[HSE06] GeSbTi6 (No. 12), 2/2 SL (remark: doubtful: it includes the strain energy of another functional's geometry): enthalpy of formation = -0.42 eV atom⁻¹
[PET-OMAD-S (machine-learned potential)] Ge3Pd4Sr2Zn (No. 115): enthalpy of formation = -0.71 eV atom⁻¹
[HSE06] Al2Mg4NiPd (No. 164), 2/2 SL: enthalpy of formation = -0.42 eV atom⁻¹
[PBEsol] iron dinitride (FeN2) (No. 58): enthalpy of formation = -0.07 eV atom⁻¹
[r2SCAN] CoPtRuV (No. 47): enthalpy of formation = -0.27 eV atom⁻¹
[PBEsol] ZrTiGaC (Pm), 1 + 1 superlattice: enthalpy of formation = -0.78 eV atom⁻¹
[PBEsol] Fe2Ni5Pd5 (Pmmm), 1 + 1 superlattice: enthalpy of formation = -0.03 eV atom⁻¹
[PBEsol] Pd6SnPb (Fm-3m), 1 + 1 superlattice: enthalpy of formation = -0.42 eV atom⁻¹
[PBEsol] AlB2-type calcium disilicide: enthalpy of formation = -0.36 eV atom⁻¹; vs measured: CaSi2 (C12, R-3m): formation enthalpy -151 kJ/mol, or -0.522 eV/atom (298 K)
[r2SCAN] Ba2La4FeCo (R3m), 2 + 2 superlattice: enthalpy of formation = 0.20 eV atom⁻¹
[RPA@r²SCAN] TiCl2I2 (Cmmm): enthalpy of formation = -1.28 eV atom⁻¹
[r²SCAN+D3(BJ)] Al4Ca2GeSn (No. 65) (remark: doubtful: it includes the strain energy of another functional's geometry): enthalpy of formation = -0.18 eV atom⁻¹
[HSE06+D3(BJ)] ordered Zr0.5Ti0.5Te2 (No. 10) (remark: doubtful: it includes the strain energy of another functional's geometry): enthalpy of formation = -0.90 eV atom⁻¹
[WC] F6FeNa2Zn (No. 12), 1/1 SL (remark: doubtful: it includes the strain energy of another functional's geometry): enthalpy of formation = -2.60 eV atom⁻¹
[PET-MAD-S 1.6 (machine-learned potential)] AlGaSe3 (Pmm2), 2 + 2 superlattice: enthalpy of formation = -0.85 eV atom⁻¹
[HSE06] SiTa (No. 62) (remark: doubtful: it includes the strain energy of another functional's geometry): enthalpy of formation = -0.47 eV atom⁻¹
[r2SCAN] O3Sr2V (No. 164) (remark: not the ground state): enthalpy of formation = -2.62 eV atom⁻¹
[r2SCAN] AgCuMg4Ru2 (No. 123), 3/3 SL: enthalpy of formation = -0.02 eV atom⁻¹
[PBEsol] Al3Co4Si (No. 123): enthalpy of formation = -0.64 eV atom⁻¹
[PBEsol] Co2Ni3Pt (No. 156): enthalpy of formation = 0.06 eV atom⁻¹
[HSE06] Ti2Ta2NbWCo2 (P-4m2), 1 + 1 superlattice: enthalpy of formation = 0.05 eV atom⁻¹
[OFR2] RbTlF2 (Amm2), 3 + 3 superlattice (remark: doubtful: it includes the strain energy of another functional's geometry): enthalpy of formation = -2.13 eV atom⁻¹
[rev-vdW-DF2] ordered SnS0.25Se0.75 (No. 6): enthalpy of formation = -0.50 eV atom⁻¹
[PET-OMAD-S (machine-learned potential)] As4GeSnZn2 (No. 7), 2/2 SL (remark: doubtful: a label or description may not fit the structure that was computed): enthalpy of formation = -0.13 eV atom⁻¹
[PET-OMat-S (machine-learned potential)] LiSeSmTe (No. 166), 2/2 SL: enthalpy of formation = -1.48 eV atom⁻¹
[LDA] ordered Hf0.5Ti0.5Cl3 (No. 162) (remark: doubtful: it includes the strain energy of another functional's geometry): enthalpy of formation = -2.15 eV atom⁻¹
[r²SCAN-L] Ti4Mn3Rh (P4/mmm): enthalpy of formation = -0.42 eV atom⁻¹
[HSE06] scheelite-type calcium selenate: enthalpy of formation = -1.72 eV atom⁻¹; vs measured: CaSeO4 (phase not stated): formation enthalpy -1112.1 kJ/mol (powder, 298 K, solution calorimetry)
[MACE-MPA-0 (machine-learned potential)] Mn2FeCo (C2/m), 2 + 2 superlattice: enthalpy of formation = 0.03 eV atom⁻¹
[PBEsol] AuLiSe (No. 63) (remark: doubtful: it relaxed to a cell whose proportions differ from the given one's by over 8%): enthalpy of formation = -0.56 eV atom⁻¹
[SG4] orthorhombic copper germanide (remark: doubtful: it includes the strain energy of another functional's geometry): enthalpy of formation = -0.08 eV atom⁻¹
[PBEsol] AgAs2Ga3Se2 (No. 115): enthalpy of formation = -0.34 eV atom⁻¹